{"compound": "Ta", "space_group": "P42/mnm", "system": "Ag migration by the interstitial mechanism", "method": "r2SCAN", "Bader charge on Ag at the saddle point [e]": -1.21, "magnetic moment of Ag at the transition state [μB]": 0, "defect relaxation volume in the saddle-point configuration [Å³]": 20.4, "nearest silver-tantalum distance at the transition state [angstrom]": 2.66}
{"compound": "bare (111)-oriented silver surface", "system": "surface Ag atom (bonded to 9 Ag, and to C of the adsorbate; 0.2 Å above the adsorbate-free surface's top heavy atom) beside the adsorbed product of the step AlMe3 → AlMe2* + Me*, coverage 0.87 per nm²", "method": "r2SCAN on r2SCAN+rVV10 geometries", "remark": "the product may have lower forms", "Bader charge on Ag in the ground state [e]": 0.07, "Bader atomic charge q(Ag) in the core-hole final state, hole charge counted [e]": 0.51}
{"compound": "silver interstitial in amorphous TiB2", "system": "relaxed from the largest voids, mean over sites", "method": "r2SCAN", "remark": "a learned potential made the glass", "Bader charge of Ag at the transition state of the easiest hop [e]": -0.39, "Bader volume of Ag at the transition state of the easiest hop [Å³]": 16.8, "on-site magnetic moment of silver at the saddle point of the lowest-activation-energy hop [μB]": 0, "NN distance of Ag (saddle point, lowest-barrier hop) [angstrom]": 2.10}
{"compound": "WC", "space_group": "P-6m2", "system": "added Ag atom, having taken the site of one C, which it pushed off", "method": "r2SCAN", "q_Bader(Ag) [e]": -0.41, "local magnetic moment on Ag [μB]": 0, "Ω_rel [Å³]": 19.7, "closest Ag-C contact [angstrom]": 2.02, "closest Ag-W contact [angstrom]": 2.34}
{"compound": "an extra Ag atom in amorphous Al2O3", "system": "charge 0, mean over cells", "method": "r2SCAN", "remark": "a learned potential made the glass; charge or spin leaves the guest in some cells", "Bader charge on the silver (Ag) atom at the migration transition state [e]": 0.18, "M_tot (migration transition state) [μB]": 1, "shortest interatomic distance to Ag at the migration transition state [angstrom]": 2.18, "strain energy of the glass at the transition state of migration [eV]": 3.47}
{"compound": "RhSi", "space_group": "Pnma", "system": "Ag_Si center", "method": "r2SCAN", "q_Bader(Ag) [e]": -0.06, "local magnetic moment on Ag [μB]": 0, "Ω_rel [Å³]": 6.9, "closest Ag-Rh contact [angstrom]": 2.59, "closest Ag-Si contact [angstrom]": 2.62}